{"compound": "InTe", "space_group": "I4/mcm", "system": "strontium on the indium site (Sr_In) (4-fold site), sublattice concentration 1/16", "method": "DFT (PBEsol)", "a [angstrom]": 8.190, "c [angstrom]": 7.259, "doped-site bond distance d_avg, averaged over the 4 nearest neighbours [angstrom]": 3.147, "volume change per atom [%]": -0.281}
{"compound": "Sr2Pt3ZnGe4", "space_group": "C222", "system": "Sn substituting for Ge (site 3 of 3), 1 in 12", "method": "r2SCAN meta-GGA", "a [angstrom]": 6.287, "length of lattice vector b [angstrom]": 6.229, "c [angstrom]": 10.24, "doped-site bond distance d_avg, averaged over the 5 nearest neighbours [angstrom]": 2.779, "volume change per atom [%]": 1.536}
{"compound": "CoSeBr", "space_group": "P-1", "method": "r²SCAN+rVV10", "a [angstrom]": 3.430, "length of lattice vector b [angstrom]": 6.144, "c [angstrom]": 6.276}
{"compound": "RbKAuSb", "space_group": "P2_1/m", "method": "r2SCAN meta-GGA", "a [angstrom]": 6.367, "length of lattice vector b [angstrom]": 6.733, "c [angstrom]": 7.035}
{"compound": "Sb2Se2Te", "space_group": "R-3m", "system": "gold on the antimony site (Au_Sb), sublattice concentration 1/26", "method": "r²SCAN+rVV10", "a [angstrom]": 4.101, "c [angstrom]": 29.47, "doped-site bond distance d_avg, averaged over the 6 nearest neighbours [angstrom]": 2.863, "volume change per atom [%]": -1.428}
{"compound": "Fe4Pt5", "space_group": "I4/mmm", "method": "r2SCAN meta-GGA", "a [angstrom]": 8.019, "c [angstrom]": 3.979}
{"compound": "Pb7Se3Te4", "space_group": "Cm", "system": "bismuth on the lead site (Bi_Pb) (site 2 of 7), sublattice concentration 1/21", "method": "DFT (PBEsol)", "remark": "doubtful: the k-mesh, or the interpolation on it, may be too coarse", "a [angstrom]": 7.693, "length of lattice vector b [angstrom]": 4.419, "c [angstrom]": 25.80}
{"compound": "Co7Ge3Si", "space_group": "P3m1", "method": "DFT (PBEsol)", "a [angstrom]": 3.883, "c [angstrom]": 9.759}
{"compound": "kagome-staircase Ni3V2O8", "system": "palladium on the nickel site (Pd_Ni) (site 1 of 2), sublattice concentration 1/6", "method": "r2SCAN meta-GGA", "remark": "doubtful: the run may have ended in a false, metastable or unconverged electronic or spin state", "a [angstrom]": 5.815, "length of lattice vector b [angstrom]": 11.27, "c [angstrom]": 8.508, "doped-site bond distance d_avg, averaged over the 6 nearest neighbours [angstrom]": 2.153, "volume change per atom [%]": 1.784}
{"compound": "Ti3Rh4Au", "space_group": "R-3m", "method": "r2SCAN meta-GGA", "a [angstrom]": 4.369, "c [angstrom]": 21.55}
{"compound": "Ba6Ni5O15", "space_group": "R32", "system": "iron on the nickel site (Fe_Ni) (site 3 of 3), sublattice concentration 1/5", "method": "r2SCAN meta-GGA", "a [angstrom]": 9.944, "c [angstrom]": 12.72, "doped-site bond distance d_avg, averaged over the 6 nearest neighbours [angstrom]": 1.867, "volume change per atom [%]": 0.237}
{"compound": "BaZrAs2O8", "space_group": "C2/m", "system": "tin on the arsenic site (Sn_As), sublattice concentration 1/8", "method": "HSE06 hybrid DFT", "a [angstrom]": 8.962, "length of lattice vector b [angstrom]": 5.649, "c [angstrom]": 7.875, "doped-site bond distance d_avg, averaged over the 4 nearest neighbours [angstrom]": 1.937, "volume change per atom [%]": 1.952}
{"compound": "hexagonal NbB2", "system": "fluorine on the boron site (F_B), sublattice concentration 1/16", "method": "r2SCAN meta-GGA", "a [angstrom]": 3.150, "c [angstrom]": 3.335, "doped-site bond distance d_avg, averaged over the 3 nearest neighbours [angstrom]": 1.924, "volume change per atom [%]": 3.418}
{"compound": "ordered K1.5Na0.5AuBi", "space_group": "Pm", "system": "indium on the gold site (In_Au), sublattice concentration 1/8", "method": "r2SCAN meta-GGA", "a [angstrom]": 6.363, "length of lattice vector b [angstrom]": 6.349, "c [angstrom]": 6.883, "volume change per atom [%]": 0.619}
{"compound": "Y3Ir7Ni2", "space_group": "C2/m", "method": "r2SCAN meta-GGA", "a [angstrom]": 9.100, "length of lattice vector b [angstrom]": 5.254, "c [angstrom]": 8.935}
{"compound": "SrY2Sn9", "space_group": "P4/mmm", "system": "Sc substituting for Y, 1 in 4", "method": "r2SCAN meta-GGA", "a [angstrom]": 4.768, "c [angstrom]": 13.94, "doped-site bond distance d_avg, averaged over the 12 nearest neighbours [angstrom]": 3.265, "volume change per atom [%]": -0.961}